According to transition-state theory on optB88-vdW//r²SCAN+rVV10, (cyclopentadienyl)indium adsorbed on a full inhibitor layer of (dimethylamino)trimethylsilane (bound by SiMe3(NMe2) + H* → SiC3H9* + C2H7N; 2.5 per nm²), less one molecule per cell, on amorphous HfO2 with 6.7 OH per nm² (1.19 nm² cell, gas at 10 Pa) (remark: not checked against measurements; one patch of a glass that a learned potential made; with estimated vibrations) has a log₁₀ of the equilibrium fractional surface coverage of the undissociated molecule at 250 °C, reactions excluded of -4.6.
At the rev-vdW-DF2//r²SCAN+rVV10 level, the reaction Ru(chd)(CO)3 → Ru(chd)(CO)2* + CO* (Ru(chd)(CO)3 = tricarbonyl(1,3-cyclohexadiene)ruthenium) at a full inhibitor layer of trimethoxy(propyl)silane (bound by Si(nPr)(OMe)3 → SiC5H13O2* + CH3O*; 1.7 per nm²), less one molecule per cell, on clean (100)-oriented TiN surface (1.78 nm² cell) (remark: not checked against measurements) shows a transition-state energy relative to the separated reactants of 0.02 eV, an activation barrier from the adsorbed state of 0.66 eV, a change in transition-state energy on inhibition, inhibited minus uninhibited, most favourable site on each surface of 0.48 eV and a reaction energy from the separated reactants to the adsorbed products of -0.38 eV.